## added rhodium atom in amorphous SiO₂ of normal density made by bond switching, charge +2, Fermi level at mid-gap, mean over cells' lowest sites
HSE06 on r2SCAN geometries results
remark: not checked against measurements; the glass is a bond-switching model
solution energy referenced to the isolated Rh atom: 0.57 eV

## V_O–2H complex near the a-SiO₂/β-Ga₂O₃(2̄01) interface, 1.0 Å into the β-Ga2O3 from interface 1
TASK results
remark: one site in one model; a metastable level in HSE06; the passivant doesn't stay bonded at the defect; the defect moves or rebonds away from this site; its depth differs with its charge; the same calculation in HSE06 missed its lab check
charge transition level (CTL) +3/+2 with the β-Ga₂O₃ VBM set to zero: 1.16 eV

## gas-phase dissociative electron attachment e⁻ + CrO2(OH)(OiPr) → CrO(OH)(OiPr)⁻ + O
ωB97M-V//ωB97X-D3(BJ) results
remark: not checked against measurements; the double hybrid and the other functionals disagree
thermodynamic threshold energy at 0 K: 2.16 eV

## a 3-atom Ru cluster on bare rutile TiO2(110), lowest form found, unreacted with the surface
PBEsol results
remark: the same calculation in r2SCAN+rVV10 missed its lab check; the intact adatom is only metastable; depends on the slab's thickness
cluster binding energy per atom vs. separated adatoms on the surface (positive = bound): 1.11 eV
energy cost of splitting off one atom as an isolated adatom: 1.30 eV

## the gas-phase protolysis SiH2IN(CH3)2 + HI → SiHI2N(CH3)2 + H2
CCSD(T)//ωB97X-D3(BJ) results
enthalpy of reaction at 298 K: -69.1 kJ mol⁻¹

## a-Si₂N₂O slab carrying 1.7 NH₂, 3.4 OH and 3.4 NH per nm² of surface, etch step (*NH)2(*O)SiF + HCl(g) → (*NH)2SiClF + *OH (HCl breaking the Si-O back bond), at the Si that starts bonded to F at 1.59, O at 1.64, N at 1.69 and N at 1.71 Å, whose 1.64 Å bond breaks, 1.18 nm² cell
r2SCAN+rVV10 results
remark: one patch of a glass that a learned potential made; one site of one small amorphous model; the surface is metastable, as it has a lower form; so low a frequency is only rough
lower bound on the wavenumber of the unstable (imaginary) mode at the TS: 60 cm⁻¹

## cubic GaAs, titanium atom occupying a gallium lattice site, charge 0, spin 1/2, about D2d symmetry, nucleus: Ga with 4 As at 2.45 to 2.46 Å, 4.04 Å from the atom with the most spin, mean of 8 alike
HSE06 results
site spin magnetisation (Voronoi-cell integration): 0.006 electrons
net s-electron spin within the atom's projector augmented-wave sphere: 0.003 electrons
p-projected spin magnetization within the atom's PAW sphere: 0.004 electrons

## Mo₂C [Pbcn, #60], indium diffusion via vacancies, on Mo's site, paired with a vacancy of Mo, axes a < c < b, rich limits set by the pure elements or spontaneous vacancies, ignoring other compounds
r2SCAN results
remark: this method missed its lab check; diffusion in real samples may be far faster
Ea for diffusion, equilibrium cv, Mo-rich: 4.96 eV
Ea for diffusion, equilibrium cv, C-rich: 4.70 eV

## self-trapped holes (a peroxide at charge +2) in amorphous In-Ga oxide (In:Ga = 1:5)
HSE06 (relaxed in HSE06) results
remark: a learned potential made the glass; not checked against measurements, and a related check on crystals missed
standard deviation of the (+2/0) charge transition level across sites at the top of the valence band: 0.16 eV
standard deviation of the (+2/+1) charge transition level across sites at the top of the valence band: 0.25 eV
standard deviation of the (+1/0) charge transition level across sites at the top of the valence band: 0.12 eV
standard deviation σ of the height of the (+2/0) defect transition level above the valence band edge, over sites at the VB top: 0.12 eV
standard deviation σ of the height of the (+2/+1) defect transition level above the valence band edge, over sites at the VB top: 0.22 eV
standard deviation σ of the height of the (+1/0) defect transition level above the valence band edge, over sites at the VB top: 0.08 eV

## aqueous-phase Si–N bond scission by F⁻/NH₄⁺ in the SiN_x model cluster Si(OH)₃-NHSi(OH)₃, 3 further explicit waters, etchant at 1 mol/L, its parts already together, associative path
ωB97M-V/C-PCM//B3LYP-D4 results
remark: this method missed its lab check; the change with temperature is unreliable; ωB97M-V's Si-N barriers are far below those from measured etch rates
log₁₀(k_TST/s⁻¹) per bond (80 °C, [preassociated etchant] = 1 M): 6.7

## [Sn(C₂H₃O₂)₂(OH)₂(H₂O)₂] in water, octahedral, singlet, ligand bound by 2 carboxyl O; ligand, in any protonation state: acetate
ωB97M-V/SMD//B3LYP-D4 with 12 explicit outer waters results
sum of IAO charges on the outer-shell water molecules: -0.04 e

## Al₃Ru₂ [I4/mmm, #139], manganese diffusion via vacancies, on Al's site, paired with a vacancy of Al, rich limits set by the pure elements or spontaneous vacancies, ignoring other compounds
optB86b-vdW on r2SCAN geometries results
remark: the same calculation in r2SCAN missed its lab check; an upper bound; diffusion in real samples may be far faster
Ea for diffusion, equilibrium cv, Ru-rich: 2.67 eV
Ea for diffusion, equilibrium cv, Al-rich: 3.79 eV

## cubic BAs, interstitial calcium diffusion, path: the lowest for long-range travel, charge +2
PBEsol results
remark: not checked against measurements
lowest principal component of the activation elastic dipole tensor, transition state minus the orientation average of the ground state (positive if the crystal expands): -16.1 eV
ΔP2 (ΔP1 ≤ ΔP2 ≤ ΔP3), principal values of the saddle-point elastic dipole minus the orientation-averaged ground-state dipole, positive = expansive: 11.8 eV
max. principal value of the migration dipole tensor, transition state minus orientational average of the ground state (> 0 for expansion): 11.8 eV

## TiCl4 adsorbed on Si-terminated C54-TiSi2(111) precovered with 3.7 N(CH3)2 per nm², 1.36 nm² cell
r2SCAN+rVV10//rev-vdW-DF2 results
remark: the same calculation in rev-vdW-DF2 missed its lab check on clean surfaces
adsorption energy ΔE_ads (exothermic negative): -0.76 eV

## NbC [Fm3̄m, #225], bound N–vacancy pair, with the vacancy on the Nb site,, N next to 5 Nb, host C displaced off the lattice sites
r2SCAN+rVV10 on rescaled r2SCAN geometries results
remark: not checked against measurements
Eb of interstitial N to the vacancy (no ZPE, Eb > 0 for attraction): 3.75 eV
Eb(N–vacancy) for interstitial N (positive = bound, incl. r²SCAN ZPE): 3.80 eV

## amorphous SiO2 on amorphous InGaZnO4 (model 2), O vacancy with added Cl (charge +1; 6.4 Å into the amorphous InGaZnO4 from the interface; nearest its centre are Cl at 0.0 Å, Ga at 2.3 Å and Ga at 2.5 Å) in a stack
PBEsol on HSE06 geometries results
remark: atoms' shifts narrowly missed their lab check; one small model of the interface; includes a wider rearrangement of the stack
initial-state Ga 2p binding energy shift due to the defect, for a single atom 2.3 Å from the defect centre: 0.39 eV
initial-state Ga 2p binding energy shift due to the defect, for a single atom 2.5 Å from the defect centre: 0.55 eV
defect-induced O 1s core-level binding energy shift (initial-state approximation, single atom at 2.9 Å from the defect centre, lower-valued of 2 groups there): -1.05 eV
change in O 1s binding energy on introducing the defect (initial-state model, single atom, higher in value of 2 kinds of site 2.9 Å from the defect centre): 0.24 eV
initial-state In 3d binding energy shift due to the defect, for a single atom 3.0 Å from the defect centre: -0.10 eV
initial-state O 1s binding energy shift due to the defect, for a single atom 3.0 Å from the defect centre: 0.70 eV

## gas-phase dissociative electron attachment e⁻ + La(OH)(OEt)2 → La(OH)(OEt)⁻ + OEt
ωB97M-V//ωB97X-D3(BJ) results
remark: not checked against measurements; a structure keeps a stray imaginary mode
thermodynamic threshold energy at 0 K: 4.05 eV

## a-Ga-Zn-O (cation ratio Ga:Zn = 1:1), H atom (neighbours Ga at 1.61 Å (which has 3 O), Zn at 1.67 Å (3 O); nearest O at 2.42 and 2.56 Å) at an O vacancy holding one H (charge +1; as H on metal; the missing O was bonded to 2 Ga and 1 Zn; nearest metals Ga at 1.5 Å, Ga at 2.1 Å, Zn at 2.3 Å, Ga at 3.3 Å and Ga at 3.4 Å)
LAK on r2SCAN geometries results
remark: such values missed their lab check, which had only other elements; a learned potential made the glass
²H quadrupole coupling constant C_Q: 0.080 MHz
EFG asymmetry parameter η: 0.46

## missing O atom with 2 H atoms added, near the boundary of amorphous HfO₂ on amorphous SiO₂, 5.5 Å into the amorphous SiO2 from interface 1
r2SCAN results
remark: one site in one model; shallow levels aren't counted; the passivant doesn't stay bonded at the defect; its depth differs with its charge
equilibrium trap charge state with EF at Ev of a-HfO₂: 2 e
charge state of lowest formation energy at the conduction band minimum of amorphous HfO₂: 0.00 e

## low-density amorphous InGaZnO₄ (5.24 g/cm³), Zn atom (neighbours O at 1.96, 1.98 and 2.03 Å; H at 1.65 Å; nearest metal In at 3.13 Å; 1.65 Å from the defect) at an O vacancy holding one H (charge -1; as H on metal; the missing O was bonded to 2 In and 1 Zn; nearest metals In at 1.5 Å, In at 1.8 Å, Zn at 2.1 Å, Ga at 3.3 Å and Zn at 3.5 Å)
HSE06 ΔSCF on r2SCAN geometries results
remark: not checked against measurements; a learned potential made the glass; it may ionize in a larger cell; metals trap two of the electrons, and in HSE06 such forms are almost never as stable as charge +1; without the cell's charged background, about 0.2 eV higher per unit of positive charge
core-electron binding energy shift ΔCEBE of Zn 2p from the Zn mean in the defect-free film: -0.27 eV

## the reaction SiHCl3* → SiCl3* + H* on Si-terminated IrSi(011) (axes b < a < c) precovered with 19.1 Ir per nm², 1.57 nm² cell
harmonic transition-state theory on r2SCAN+rVV10//rev-vdW-DF2 results
remark: the same calculation in rev-vdW-DF2 missed its lab check on clean surfaces' barriers; may be too fast, as any rise to the separated fragments isn't counted; further bonds break past the saddle
log₁₀ of the surface reaction probability per collision from the gas phase at 300 °C: 0.0

## single Zr atom adsorbed on a free-standing 1H-MoS₂ monolayer containing one substitutional Re at one Mo site
rev-vdW-DF2 on r2SCAN+rVV10 geometries results
remark: the same calculation in r2SCAN+rVV10 missed its lab check; a lower state that displaces an atom of the sheet isn't counted
binding strength at the deepest site, measured from the isolated atom (positive if bound): 4.00 eV
relative energy of the deepest site (zero: adatom on pristine sheet): -0.59 eV

## INT2 of the aqueous H₂O₂ oxidation of the Ga-P bond in the Ga(OH)₂(H₂O)-PH₂ cluster model of GaP, 2 further explicit waters, etchant at 1 mol/L, multistep oxidation; at this point: with the bond whole and a new group other than water on the metal
ωB97M-V/SMD//B3LYP-D4 results
bond order (Wiberg) of the Ga–P linkage to the departing fragment: 0.49
IAO net charge q(Ga) of the central atom: 1.19 e
IAO charge on the leaving P: 0.25 e

## bare W(110) surface, ordered monolayer of the thiol C11H25NS (R-SH → RS* + ½ H2, R = 11-aminoundecyl), 4.72 molecules per nm², 1 per cell
rev-vdW-DF2 results
remark: this kind of calculation missed its lab check; such tilts were far too large
angle between the chain axis and the surface normal: 36 degrees

## monoclinic ZrO2 [P21/c], Ni on Zr's site, net spin 2 μB at charge +2 and 1 μB at charge +1, in a metastable form at charge +2
HSE06 results
remark: the same atoms are lower as another defect; such values missed their lab check
effective harmonic phonon energy of the q = +2 potential energy curve in the +2/+1 configuration coordinate diagram: 32 meV
relaxation energy in charge state +1, from the equilibrium geometry of charge state +2: 1.25 eV
SHR in charge state +1, from the geometry of charge state +2: 30
effective harmonic phonon energy of the q = +1 potential energy curve in the +2/+1 configuration coordinate diagram: 37 meV
emission bandwidth at 0 K for electron capture by a center of charge +2: 0.57 eV

## hydroxylated monoclinic HfO2(-111), with 2.3 terminal OH and 2.3 bridging OH per nm², O atom (in C5CrO5; bonded to C, and to Hf of the surface; one of 2 alike) of the adsorbed product of the step Cr(CO)6 → Cr(CO)5* + CO, coverage 0.76 per nm²
r2SCAN ΔSCF on r2SCAN+rVV10 geometries results
remark: not checked against measurements; the product may have lower forms
O 1s CLS in the initial-state approximation, relative to O bonded to C in isolated Cr(CO)₆ molecules: -0.15 eV

## diamond cubic Si [Fd-3m], Au on Si's site next to N on Si's site, net spin 1 μB at charge +1 and 2 μB at charge 0
HSE06 + one-dimensional multiphonon theory results
remark: the spin is unsure; from an extrapolated curve; such values missed their lab check badly, and real capture can be far faster
direct nonradiative multiphonon hole capture cross section at T = 300 K, initial charge state 0: 1.2e-14 cm²
direct nonradiative multiphonon hole capture cross section at T = 150 K, initial charge state 0: 1.4e-14 cm²
direct nonradiative multiphonon hole capture cross section at T = 450 K, initial charge state 0: 1.1e-14 cm²
Cp (300 K, direct multiphonon capture, defect charge q = 0 before capture): 1.9e-07 cm³/s
Ea of the hole-capture cross-section σp(T) around 300 K (initial charge state q = 0): -0.01 eV

## Si on Ga's site with added H near the interface of Al2O3 on Al0.25Ga0.75N(0001), 3.4 Å into the Al0.25Ga0.75N from interface 1, the Ga face, (0001), of Al0.25Ga0.75N against Al2O3
HSE06 results
remark: one site in one model; the passivant doesn't stay bonded at the defect; not checked against measurements
defect passivation energy with a reservoir of H₂ molecules and a mid-gap Fermi level in Al₀.₂₅Ga₀.₇₅N (negative for an exothermic reaction): 1.12 eV

## splitting of the silicon model compound Si(SiH₃)F₂-SiH₃ at the Si-Si bond by the F⁻ anion in water, no further explicit waters, etchant at 1 mol/L, associative path
B3LYP-D4/C-PCM results
remark: this method missed its lab check; rough, as its top isn't a saddle; with so few waters the barrier may be far off
Gibbs free energy rise ΔG (25 °C, between the two barrier-defining points of ωB97M-V): 86.9 kJ mol⁻¹

## amorphous indium gallium zinc oxide with an atomic ratio of In:Ga:Zn = 1:4:1, O atom (of a hydroxyl; neighbours Zn at 1.99 Å (which has 4 O), Ga at 2.04 Å (5 O), Zn at 2.17 Å (4 O); H at 0.983 Å; 0.98 Å from the defect) at an O vacancy holding two H (charge +2; as one H on metal and a hydroxyl; the missing O was bonded to 1 In, 1 Ga and 1 Zn; nearest metals Ga at 2.1 Å, Zn at 2.2 Å, In at 2.7 Å, Ga at 2.8 Å and Zn at 3.1 Å)
LAK ΔSCF on r2SCAN geometries results
remark: a learned potential made the glass; without the cell's charged background, about 0.2 eV higher per unit of positive charge
core-electron binding energy shift ΔCEBE of O 1s from the O mean in the defect-free film: 1.88 eV

## amorphous indium gallium zinc oxide with an atomic ratio of In:Ga:Zn = 5:1:3, In atom (bonded to 5 O; 3.61 Å from the defect) at an O vacancy (charge +2; the missing O was bonded to 2 In and 2 Zn; nearest metals In at 2.1 Å, Zn at 2.2 Å, In at 2.6 Å, Zn at 2.8 Å and In at 3.4 Å)
LAK on r2SCAN geometries results
remark: such values missed their lab check, which had only other elements; a learned potential made the glass
¹¹⁵In quadrupolar coupling constant C_Q: 122 MHz

## gas-phase dissociative ionization e⁻ + GaBr3(OMe2) → GaBr3⁺ + Me2O + 2 e⁻
CCSD(T)//ωB97X-D3(BJ) results
remark: not checked against measurements
thermodynamic threshold energy at 0 K: 11.51 eV